Calculated properties

- wurtzite GaN (P63mc), vacancy of Ga next to a vacancy of N, charge +3, spin 3/2, about Cs symmetry, nucleus: Ga with 4 N at 1.93 to 1.95 Å, 1.93 Å from the atom with the most spin, mean of 2 alike: PBEsol on HSE06 geometries (remark: a state with opposed spins is lower; the ground state is unsure) nuclear quadrupole coupling constant (NQCC) of gallium-69 -9.62 MHz, Voronoi spin population of the atom 0.000 electrons
- monoclinic Ga₂O₃, As_O center, charge +2, spin 1/2, on the O site with 3 Ga at a mean 1.91 Å, about C1 symmetry, nucleus: Ga with 3 O at 1.80 to 1.84 Å and 1 As at 2.31 Å, 2.31 Å from the atom with the most spin: r²SCAN on HSE06 geometries (remark: this charge is never the stable one) nuclear quadrupole coupling constant (NQCC) of gallium-69 20.7 MHz, Voronoi spin population of the atom 0.004 electrons